Simulation summary

Bi2Te5 (C2/m) / rVV10 / density 6.652 g/cm³ / mean distance to the nearest neighbour 3.072 Å / lattice constant a 14.91 Å / lattice constant b 4.378 Å / lattice constant c 9.039 Å / β of the conventional cell 116.7 °
tantalum niobium carbide (TaNbC) (P31m) / GAM / formation energy -0.22 eV/atom